non-crystalline InGaZnO4 formed by cooling at 3 kelvin per picosecond, Ga atom (bonded to 4 O at 1.81 to 1.90 Å), defect-free, melt-quenched sample 4 by LAK on r2SCAN geometries (remark: such values missed their lab check; a learned potential made the glass; the sign means little, as η is near 1) → ⁷¹Ga quadrupolar coupling constant C_Q -25.2 MHz
amorphous In-Ga-Zn-O (In:Ga:Zn = 1:2:1), Ga atom (bonded to 4 O; 2.35 Å from the defect) at an O vacancy holding two H (charge +2; as one H on metal and a hydroxyl; the missing O was bonded to 1 Ga and 3 Zn; nearest metals Zn at 1.8 Å, Zn at 1.9 Å, Zn at 2.1 Å, Ga at 2.4 Å and In at 3.4 Å) by r2SCAN (remark: such values missed their lab check; a learned potential made the glass) → ⁷¹Ga quadrupolar coupling constant C_Q 12.9 MHz, η (EFG) 0.56
amorphous InGaO_x (In/Ga = 1/2), Ga atom (bonded to 5 O; 3.24 Å from the defect) at an O vacancy holding two H (charge 0; as two H on metals; the missing O was bonded to 1 In and 2 Ga; nearest metals Ga at 1.9 Å, In at 2.4 Å, In at 3.1 Å, Ga at 3.3 Å and Ga at 3.4 Å) by r2SCAN (remark: such values missed their lab check; a learned potential made the glass; includes a lasting rearrangement of the glass) → ⁷¹Ga quadrupolar coupling constant C_Q -10.0 MHz, η (EFG) 0.49
am-Ga2O3, Ga atom (bonded to 4 O; 3.77 Å from the defect) at an O vacancy (charge +2; the missing O was bonded to 3 Ga; nearest metals Ga at 1.7 Å, Ga at 2.0 Å, Ga at 2.0 Å, Ga at 3.0 Å and Ga at 3.5 Å) by r2SCAN (remark: such values missed their lab check; a learned potential made the glass; includes a lasting rearrangement of the glass; the sign means little, as η is near 1) → ⁷¹Ga quadrupolar coupling constant C_Q 2.7 MHz, η (EFG) 0.90
amorphous GaZnO_x (Ga/Zn = 5/1), Ga atom (bonded to 5 O; 3.31 Å from the defect) at an O vacancy holding one H (charge -1; as H on metal; the missing O was bonded to 2 Ga and 2 Zn; nearest metals Ga at 1.4 Å, Ga at 1.7 Å, Ga at 2.1 Å, Ga at 3.0 Å and Ga at 3.6 Å) by HSE06 on r2SCAN geometries (remark: such values missed their lab check; a learned potential made the glass; metals trap two of the electrons, and in HSE06 such forms are almost never as stable as charge +1) → ⁷¹Ga quadrupolar coupling constant C_Q -32.2 MHz
amorphous In-Ga-Zn-O (In:Ga:Zn = 1:3:2), Ga atom (bonded to 5 O at 1.81 to 2.04 Å), defect-free, melt-quenched sample 7 by LAK on r2SCAN geometries (remark: such values missed their lab check; a learned potential made the glass) → ⁷¹Ga quadrupolar coupling constant C_Q -15.4 MHz
amorphous In-Ga-Zn-O (In:Ga:Zn = 2:2:1), Ga atom (bonded to 4 O at 1.80 to 1.84 Å), defect-free, melt-quenched sample 4 by LAK on r2SCAN geometries (remark: such values missed their lab check; a learned potential made the glass) → ⁷¹Ga quadrupolar coupling constant C_Q 13.3 MHz
amorphous In-Ga oxide (In:Ga = 1:1), Ga atom (bonded to 4 O at 1.82 to 1.88 Å), defect-free, quenched sample 1 by HSE06 on r2SCAN geometries (remark: such values missed their lab check; a learned potential made the glass) → ⁷¹Ga quadrupolar coupling constant C_Q 11.7 MHz
amorphous In-Ga-Zn-O (In:Ga:Zn = 2:3:1), Ga atom (bonded to 5 O at 1.85 to 2.02 Å), defect-free, melt-quenched sample 2 by r2SCAN (remark: such values missed their lab check; a learned potential made the glass; the sign means little, as η is near 1) → ⁷¹Ga quadrupolar coupling constant C_Q -17.5 MHz, η (EFG) 0.90
amorphous GaZnO_x (Ga/Zn = 2/1), Ga atom (bonded to 5 O at 1.86 to 2.04 Å), defect-free, melt-quenched sample 1 by r2SCAN (remark: such values missed their lab check; a learned potential made the glass) → ⁷¹Ga quadrupolar coupling constant C_Q -11.2 MHz, η (EFG) 0.72
amorphous In-Ga-Zn oxide (In:Ga:Zn = 4:2:3), Ga atom (bonded to 5 O; to 4 O without the defect; 3.28 Å from the defect) at an O vacancy holding one H (charge -1; as H on metal; the missing O was bonded to 2 In and 1 Zn; nearest metals In at 1.7 Å, In at 2.1 Å, Zn at 2.1 Å, In at 3.4 Å and In at 3.5 Å) by HSE06 on r2SCAN geometries (remark: such values missed their lab check; a learned potential made the glass; metals trap two of the electrons, and in HSE06 such forms are almost never as stable as charge +1; the sign means little, as η is near 1) → ⁷¹Ga quadrupolar coupling constant C_Q -17.9 MHz
amorphous InGaO_x (In/Ga = 3/1), Ga atom (bonded to 4 O; 3.49 Å from the defect) at an O vacancy (charge +2; the missing O was bonded to 3 In and 1 Ga; nearest metals In at 2.4 Å, In at 2.4 Å, In at 2.7 Å, Ga at 3.0 Å and Ga at 3.5 Å) by r2SCAN (remark: such values missed their lab check; a learned potential made the glass; includes a lasting rearrangement of the glass) → ⁷¹Ga quadrupolar coupling constant C_Q 17.0 MHz, η (EFG) 0.60
amorphous In-Ga oxide (In:Ga = 2:1), Ga atom (bonded to 4 O; 3.28 Å from the defect) at an O vacancy holding two H (charge +2; as one H on metal and a hydroxyl; the missing O was bonded to 3 In and 1 Ga; nearest metals In at 2.1 Å, Ga at 2.1 Å, In at 2.4 Å, In at 2.6 Å and In at 3.3 Å) by LAK on r2SCAN geometries (remark: such values missed their lab check; a learned potential made the glass) → ⁷¹Ga quadrupolar coupling constant C_Q 16.8 MHz
amorphous In-Ga-Zn oxide (In:Ga:Zn = 2:1:2), Ga atom (bonded to 4 O; 3.24 Å from the defect) at interstitial H (charge -1; as H on metal; nearest metals Ga at 1.6 Å, Ga at 2.1 Å, Zn at 2.9 Å, Ga at 3.2 Å and Ga at 3.2 Å) by HSE06 on r2SCAN geometries (remark: such values missed their lab check; a learned potential made the glass; usually not the lowest form at this charge) → ⁷¹Ga quadrupolar coupling constant C_Q 27.2 MHz
amorphous In-Ga-Zn-O (In:Ga:Zn = 2:1:1), Ga atom (bonded to 4 O; 3.83 Å from the defect) at interstitial H (charge +1; as a hydroxyl; nearest metals In at 2.4 Å, In at 2.5 Å, Ga at 2.6 Å, In at 2.8 Å and In at 3.0 Å) by LAK on r2SCAN geometries (remark: such values missed their lab check; a learned potential made the glass) → ⁷¹Ga quadrupolar coupling constant C_Q 18.0 MHz